Ti on Hf's site in a stack of monoclinic HfO2(010) between Mo(110) electrodes, 2.6 Å from the electrode's outer plane at interface 1, at a site bonded to 1 Mo + 5 O, 9.4×10¹³ per cm² by HSE06 (remark: one site in one model; only its sign was checked against measurements) -> electron barrier shift (positive for an increase in effective work function) 0.08 eV
La on Ti's site in a stack of amorphous HfO2 and amorphous SiO2 between TiN(001) electrodes with 1.7 more O per nm², 0.6 Å from the electrode's outer plane at interface 1 (with the amorphous HfO2), at a site bonded to 5 N + 1 O, 8.6×10¹³ per cm² by r2SCAN (remark: one site in one model; only its sign was checked against measurements) -> electron barrier shift (positive for an increase in effective work function) -0.08 eV